rutile germanium(IV) oxide, As_Ge–As_Ge, q = +1, S = 1/2, approximately C_2v symmetry; r²SCAN on HSE06 geometries (remark: this charge is never the stable one); spin population summed over all As atoms: 0.29 electrons; spin population summed over all Ge atoms: 0.10 electrons; spin population summed over all O atoms: 0.62 electrons
zinc-blende GaAs (space group F-43m), O on As's site next to Si on Ga's site, charge -1, spin 1/2, about Cs symmetry; HSE06 (remark: this charge is never the stable one); spin population summed over all As atoms: 0.39 electrons; spin population summed over all Ga atoms: 0.58 electrons; spin population summed over all O atoms: 0.03 electrons; spin population summed over all Si atoms: 0.00 electrons